## InGaZnO4 in a low-density amorphous state at 5.24 g/cm³, O atom (bonded to 2 In and 1 Ga at 1.90 to 2.12 Å), defect-free, melt-quenched sample 4
r²SCAN results
remark: such values missed their lab check; a learned potential made the glass
C_Q (e²qQ/h) of ¹⁷O: 3.62 MHz
EFG asymmetry parameter η: 0.60